Calculated properties

Ru4AlSi3 (space group P4/mmm, tetragonal) (spin-orbit: if heavy) was studied in r2SCAN meta-GGA, where its ρ(300 K) for 8 nm × 8 nm wire (r2SCAN, SOC-corrected where applicable) equals 17.0 uOhm cm.
Within r2SCAN meta-GGA, D023 MgAg3 (spin-orbit: if heavy) is found to have a ρ(300 K) for 8 nm × 8 nm wire (r2SCAN, SOC-corrected where applicable) of 14.1 uOhm cm.
Mg3GaN (space group Pm-3m) was studied in r2SCAN meta-GGA, where its ρ(300 K) for 8 nm × 8 nm wire (r2SCAN, SOC-corrected where applicable) equals 29.2 uOhm cm, its Drude relaxation time at 300 K (r2SCAN, with any spin-orbit correction) equals 14.6 fs, its phonon-limited resistivity at 77 K from the Ziman formula (r2SCAN, including any spin-orbit correction) equals 1.64 uOhm cm, its r2SCAN plasma energy including any spin-orbit correction equals 5.01 eV, its (1/ρ)(dρ/dT) of the phonon-limited resistivity at 300 K in r2SCAN with any SOC correction equals 0.396 % per K and its resistivity along the most resistive direction divided by that along the least resistive (r²SCAN, any spin-orbit correction included) equals 1.00.
Within r2SCAN meta-GGA, CaGaC3 (space group P6/mmm, hexagonal) (spin-orbit: if heavy) is found to have a ρ(300 K) for 8 nm × 8 nm wire (r2SCAN, SOC-corrected where applicable) of 22.7 uOhm cm.